Q: What does r2SCAN give for LiNbO2 [P63/mmc]?
A: The frequency of the strongest IR mode is 444 cm^-1, the IR intensity of the most intense mode is 1162 km/mol, the total infrared intensity is 2175 km/mol and the highest LO frequency of the IR-active modes is 733 cm^-1.

Task: estimate the r2SCAN result for wurtz-stannite Cu2MgSiSe4.
Answer: frequency of the strongest IR mode 415 cm^-1, IR intensity of the most intense mode 335 km/mol, total infrared intensity 1706 km/mol and highest LO frequency of the IR-active modes 433 cm^-1